Calculated properties

[RPBE at r2SCAN's lattice] alpha-quartz SiO2 (space group P3221), C on Si's site next to interstitial Li, charge +1, C2 symmetry: average C–O bond length over 2 bonds to the defect C = 1.377 angstrom
[r2SCAN meta-GGA] monoclinic hafnium dioxide, nearest-neighbor Ca_Hf–C_O pair, defect charge +2, O site with CN = 3, C1 point symmetry: average C–O bond length over 2 bonds to the defect C = 1.313 angstrom, total spin magnetic moment = 0 Bohr magnetons
[HSE06 at r2SCAN's lattice] corundum (aluminium oxide), nearest-neighbor O_i–C_Al pair, q = -3, point group C1: average C–O bond length over 2 bonds to the defect C = 1.251 angstrom, d_min(O–C) at the defect = 1.235 angstrom
[HSE06 at r2SCAN's lattice] bixbyite In2O3 (space group Ia-3), C on O's site next to Zn on In's site, charge +3, C1 symmetry: average C–O bond length over 2 bonds to the defect C = 1.278 angstrom